Calculated properties

Calculations on Sb substituting for Si (site 4 of 4) in SnSi4Ge5 (Cm) (1 in 12) with PBEsol yield a lattice parameter a of 6.995 Å, a b of 4.042 Å, a cell parameter along the c axis of 16.58 Å, an average distance from the dopant site to its 4 nearest neighbors of 2.658 Å and a ΔV/V (per-atom volumes) of 2.062 %.

With PBEsol, we obtain for Sn2Sb2SeTe4 (Cm) a minimum interatomic distance of 2.739 Å.

With PBE+D3(BJ), we obtain for the (110) face of Sn2S3Se (Imm2) (film thickness 15.7 Å) (remark: doubtful: it includes the strain energy of another functional's geometry) an E_surf of 0.49 J m⁻².

With PET-OMat-S+D3(BJ) (machine-learned potential), we obtain for an Al_Si center in stishovite (SiO2) (1-in-8 replacement) a substitution energy E_sub of 1.22 eV.

Calculations on SiGe3O8 (C2) with PBEsol yield a hole effective mass mh* harmonically averaged over directions of 2.724 mₑ and a mixing energy relative to SiO2 and GeO2 in the P41212 structure of 7.198 meV/atom.

With PBEsol, we obtain for a neutral N vacancy (next to 1 Si) in ZnSiN2 (R3m) (28-atom cell) a cell spin magnetic moment of 0.999 μB and a largest local magnetic moment (spin contribution) of 0.141 μB.

Calculations on Ga2AlAs3 (I-4m2) with PET-MAD-S 1.6 (machine-learned potential) yield a mean atomic volume of 22.9 Å³/atom.

With PBE+D3, we obtain for the (11-20) surface of BAlP2 (R3m) (3.5 Å film) (remark: doubtful: it includes the strain energy of another functional's geometry) an E_surf of 0.69 J m⁻².

Calculations on the (11-20) face of CsLuS2 (P6_3/mmc) (film thickness 7.9 Å) with PBEsol yield a mean NN distance of 2.749 Å, a slab thickness d between the centres of the outermost atoms of 7.112 Å and a minimum interatomic distance of 2.504 Å.

With optB88-vdW, we obtain for W4Ge3Si5 (Cm) a DOS near EF (about ±0.4 eV) of 0.182 states/eV per atom.

Calculations on the (110) face of Zn3SO2 (Cmc2_1) (film thickness 15.3 Å) with r²SCAN yield an E_surf of 0.72 J m⁻².

With r2SCAN+SOC, we obtain for the (010) surface of TiNb2N3 (Cmcm) (7.6 Å film) an electron work function of 3.82 eV.

Calculations on AlIn3P2Sb2 (Cm) with PET-MAD-S 1.6 (machine-learned potential) yield an E_form of -0.30 eV/atom.

With PBEsol, we obtain for the (001) face of osbornite (TiN) (film thickness 14.9 Å) a DOS near EF (about ±0.2 eV) of 0.465 states/eV per atom.

Calculations on the (0001) face of D019 Fe3Ga (film thickness 8.2 Å) with PBEsol yield a DOS near EF (about ±0.2 eV) of 0.825 states/eV per atom, a spin polarization near the Fermi level of -42.91 % and a largest local magnetic moment (spin contribution) of 2.448 μB.

With PBE, we obtain for the (001) surface of NiB (Cmcm) (10.4 Å film) (remark: doubtful: it includes the strain energy of another functional's geometry) an E_surf of 2.45 J m⁻².

Calculations on a N_C center in TiNbC2 (R-3m) (1-in-14 replacement) with r²SCAN yield a substitution energy E_sub of -1.50 eV.

With HSE06, we obtain for the (110) face of chalcopyrite CdGeAs2 (film thickness 8.6 Å) a computed direct gap Eg,dir of 1.477 eV. Experiment gives bulk CdGeAs2 (I-42d) a band gap of 0.53 eV.

Calculations on the (110) surface of zinc-blende InP (F-43m) (10.5 Å film) with PBE yield an ionization energy of 5.18 eV. In experiments on the (110) surface of InP (F-43m), the ionisation energy is 5.69 eV (zincblende, (110) face, 300 K, photoemission).

Calculations on an As_Ge center (5-fold site) in LaIrGe3 (I4mm) (1-in-15 replacement) with r²SCAN yield a substitution energy E_sub of -0.26 eV.

With PET-OMat-S+D3(BJ) (machine-learned potential), we obtain for the (010) face of InAl3As4 (Cm) (film thickness 8.2 Å) an E_surf of 0.85 J m⁻².

With PBEsol, we obtain for Sn3Si5Ge4 (P31m) an E_form of 0.12 eV/atom.

With PBEsol, we obtain for LiCo2GaO4 (C2/m) (remark: without LO-TO splitting) a highest Γ-point phonon frequency of 543 1/cm.

Calculations on a Se_Pd[0] center (next to 6 Te) in Pd2Te2SeS (P3m1) (36-atom cell, chemical potentials of the pure elements) with PET-MAD-S 1.6 (machine-learned potential) (remark: doubtful: it includes the strain energy of another functional's geometry) yield a defect formation energy of 1.58 eV.